We ran phonons at Γ and the response to a field (r²SCAN) on ZnAlBS4 (I-4, no. 82) and found that its total (electronic + ionic) dielectric constant passed to AMSET is 7.7 and its effective polar-optical-phonon (POP) energy is 43 meV. We ran phonons at Γ and the response to a field (r²SCAN+rVV10) on CsBi5S8 (C2/m, no. 12) and found that its total (electronic + ionic) dielectric constant passed to AMSET is 52.0 and its effective polar-optical-phonon (POP) energy is 26 meV. When Na5AgI4 (I4/mmm) is calculated with phonons at Γ and the response to a field (r²SCAN+rVV10), the total (electronic + ionic) dielectric constant passed to AMSET is 9.0 and the effective polar-optical-phonon (POP) energy is 14 meV. We ran phonons at Γ and the response to a field (r²SCAN+rVV10) on lithium phosphide (Li3P) (P63/mmc, no. 194) and found that its total (electronic + ionic) dielectric constant passed to AMSET is 10.8 and its effective polar-optical-phonon (POP) energy is 50 meV.